[rVV10] AsGeSe (C2/m), ultrathin sheet, thickness of 3 layers: energy of cleavage = 0.46 J/m²
[r2SCAN] CaPt4Si2 (P4_2/mnm), neutral platinum-on-silicon antisite, 28-atom cell, μi = μi(pure element): defect formation enthalpy ΔHf = 1.80 eV
[LDA] IrTi4Zr (C2/m), (1 0 0) surface plane, 16.1 Å thick film: DOS near EF (about ±0.2 eV) = 1.320 states/eV per atom
[HSE03] GePtSc (Pnma): calculated bandgap = 0.00 eV
[PBEsol] GeS2 (Pc): calculated largest gap near EF = 2.365 eV, calculated energy gap between occupied and unoccupied states = 2.365 eV; vs measured: GeS2 (phase not stated): band gap 3.4 eV
[LDA] AlGa3In3Sb7 (Cm), tin dopant on an indium site (site 2 of 3), 1/9 substitution (remark: doubtful: it includes the strain energy of another functional's geometry): ΔE_sub = 0.59 eV
[r2SCAN] CdHg3SeTe3 (Amm2), neutral mercury-on-selenium antisite, 32-atom cell, μi = μi(pure element): defect formation enthalpy ΔHf = 1.68 eV
[PET-OMat-S (machine-learned potential)] Ti2RhSi2 (C2/m): min. optical phonon freq. at Γ (imag. as negative) = 130.9 1/cm
[r2SCAN] L11 CuPt (R-3m), titanium dopant on a copper site, 1/16 substitution: DOS near EF (about ±0.4 eV) = 0.471 states/eV per atom
[HSE06] AsBiHf4P2 (P-6m2), titanium dopant on a hafnium site (3-fold site), 1/16 substitution: ΔE_sub = 0.22 eV
[SOGGA] MoSe8V3 (Pm): DOS near EF (about ±0.4 eV) = 0.549 states/eV per atom, electron spin polarization in an energy window around EF = -7.46 %, max. atomic spin moment ms = 0.833 μ_B
[r2SCAN] Al4Ga2N5P (P3m1), neutral aluminum vacancy defect (site 3 of 4), 36-site supercell: average outward displacement of the defect's nearest neighbors = 0.394 angstrom, largest displacement magnitude among host-lattice atoms = 0.566 angstrom